Computed values

When a neutral C interstitial in EuGe2-type calcium disilicide (27-atom cell) is calculated with DFT (PBE), the D(E) averaged from about 0.4 eV below to about 0.4 eV above EF is 0.189 states/eV per atom.
When tetragonal platinum palladium silicide (PtPdSi) (I-4m2) is calculated with AM05, the D(E) averaged from about 0.4 eV below to about 0.4 eV above EF is 0.420 states/eV per atom.
When trigonal tantalum niobium carbide (TaNb2C3) (P-3m1) is calculated with optB88-vdW, the D(E) averaged from about 0.4 eV below to about 0.4 eV above EF is 0.352 states/eV per atom.
When a neutral H interstitial in orthorhombic titanium iridium oxide (TiIrO4) (Cmmm) (24-atom cell) is calculated with DFT (PBEsol), the D(E) averaged from about 0.4 eV below to about 0.4 eV above EF is 0.316 states/eV per atom.